Simulation summary

Crystal	Case	Functional	Remark	Result
4H-SiC	(Mg_Si–B_Si) defect complex, 4H polytype, charge -2, spin 1/2, on the quasi-cubic site of Si and the quasi-cubic site of Si, about C1 symmetry, nucleus: Si with 4 C at 1.87 to 1.90 Å, 4.36 Å from the atom with the most spin	PBEsol on HSE06 geometries	the isotropic part lacks core polarization	A_iso(²⁹Si) -11.2 MHz; axial component b of the ²⁹Si hyperfine tensor (A∥ = a + 2b) -2.41 MHz
bare β-Ga2O3(010)	C atom (bonded to 3 H and N; one of 4 alike) of intact adsorbed SiMe2(NMe2)2, coverage 0.73 per nm²	r2SCAN ΔSCF on r2SCAN+rVV10 geometries	not checked against measurements; the surface is metastable, as it has a lower form; at best metastable, as a reacted form is lower	change in C 1s binding energy from that of C bonded to one N and 3 H in bis(dimethylamino)dimethylsilane vapour 1.01 eV; C 1s BE shift (initial-state only, vs. C bound to 3 H and N in (Me2N)2SiMe2 gas) 2.19 eV; screening contribution to ΔBE(C 1s) relative to C bonded to 3 H and N in gaseous (CH3)2Si[N(CH3)2]2 -1.18 eV